Calculated properties

TlSbO2 [P4mm], (001) biaxial strain, ε_∥ = -2.25%, ε_⊥ = 0 by PBE+D3(BJ) -> computed minimum vertical band gap 1.392 eV
ordered Ge0.5Si2.5N4 [Pm], [010] axis strained uniaxially by +3% by PBE -> CBM effective mass 0.49 m0